Computed values

PtAl₄ [No. 139]
functional: PET-OMAD-S (machine-learned potential)
ΔEf: -0.36 eV per atom

γ-TiCu, P = 1.5 GPa
functional: DFT (r2SCAN)
in-plane ρλ product: 9.627 10⁻¹⁶ Ω m²
c-axis resistivity–mean free path product: 15.90 10⁻¹⁶ Ω m²

antifluorite beryllium carbide
functional: DFT-LDA
computed energy gap: 1.20 eV

Pt₂CuIn [No. 123], in the unit cell of Pt₂CuAl
functional: DFT (PBEsol)
lowest optical-branch frequency at the BZ center (negative for an imaginary mode): 117.5 1/cm